When the point defect Na$_{Mg}$ in RuMg$_2$H$_4$ (No. 63) (1/16 substitution) is calculated with hybrid DFT (HSE06), the energy of substitution is 1.78 eV.
We ran DFT (PBEsol) on NbPd4 (I4/m) and found that its ΔH$_f$ is -0.38 eV/atom.
When the point defect Ge$_{Si}$ (site 5 of 5) in Ti$_3$Si$_5$C$_8$ (No. 8) (1/10 substitution) is calculated with DFT (r2SCAN), the lattice constant a is 21.33 Å, the cell parameter along the b axis is 3.177 Å, the cell parameter along the c axis is 5.596 Å, the ⟨d$_{NN}$⟩ (dopant site, 4-fold coordination) is 1.971 Å and the relative change in volume per atom is 1.029 %.
When the (001) surface of ZrCu$_2$S$_3$ (No. 12) (film thickness 6.4 Å) is calculated with hybrid DFT (HSE06), the average distance from each atom to its closest neighbor is 2.336 Å, the z$_{max}$ − z$_{min}$ of the slab's atomic positions is 5.177 Å and the shortest interatomic distance is 2.292 Å.